Calculated properties

| Compound | Space group | System | Method | Remark | Result |
|---|---|---|---|---|---|
| monoclinic copper gallium aluminum oxide (Cu2GaAlO4) | P2/m, #10 | - | PBE | doubtful | directionally averaged hole effective mass (harmonic mean) 1.164 m0 |
| hexagonal MoSeTe | P-6m2, #187 | - | PBE+D3(BJ) | - | directionally averaged hole effective mass (harmonic mean) 0.788 m0; Voigt–Reuss–Hill shear modulus 41.14 GPa; E_VRH 97.95 GPa; elastic tensor component C11 160.8 GPa; elastic tensor component C12 35.16 GPa |
| trigonal GeSi5C6 | P3m1, #156 | at 4 GPa | PBE | - | directionally averaged hole effective mass (harmonic mean) 0.612 m0 |
| monoclinic LaCuSTe | P2_1/c, #14 | +1.5% biaxial strain in the (010) plane, other dimensions held | mBJ | - | directionally averaged hole effective mass (harmonic mean) 0.529 m0 |
| trigonal rubidium silver bromide (RbAgBr2) | P-3m1, #164 | - | PBE+D3(BJ) | - | directionally averaged hole effective mass (harmonic mean) 1.151 m0 |
| GeO2 | C2221 | - | PBE | doubtful | directionally averaged hole effective mass (harmonic mean) 4.363 m0 |
| GeSiN2O | P21 | - | PBEsol | doubtful | directionally averaged hole effective mass (harmonic mean) 7.779 m0 |
| triclinic HfSi2GeO8 | P-1, #2 | - | r2SCAN | - | directionally averaged hole effective mass (harmonic mean) 1.566 m0 |
| monoclinic Mg2GeSnO6 | Cc, #9 | - | PBE | - | directionally averaged hole effective mass (harmonic mean) 5.039 m0 |
| orthorhombic Si2CO6 | C222, #21 | at 5 GPa | PBEsol | doubtful | directionally averaged hole effective mass (harmonic mean) 2.250 m0 |
| trigonal zinc mercury sulfide (Zn5HgS6) | P3m1, #156 | on the lattice of Cd5HgS6 | PBEsol | - | directionally averaged hole effective mass (harmonic mean) 0.362 m0 |
| RbAgSe | F-43m | - | r2SCAN | - | directionally averaged hole effective mass (harmonic mean) 0.451 m0 |
| cubic strontium calcium tin oxide (SrCaSn2O6) | Fm-3m, #225 | - | r2SCAN | doubtful | directionally averaged hole effective mass (harmonic mean) 1.034 m0 |
| trigonal gallium yttrium nitride (Ga5YN6) | P3m1, #156 | - | PBEsol | - | directionally averaged hole effective mass (harmonic mean) 0.607 m0 |
| rhombohedral barium magnesium selenide (BaMgSe2) | R-3m, #166 | - | LDA | - | directionally averaged hole effective mass (harmonic mean) 0.334 m0 |
| monoclinic W3MoSe7Te | Cm, #8 | +3.38% shear strain between [001] and [010] | rVV10 | - | directionally averaged hole effective mass (harmonic mean) 0.988 m0; strain energy E_s 5.004 meV per atom; shearing stress (τ) 2.148 GPa |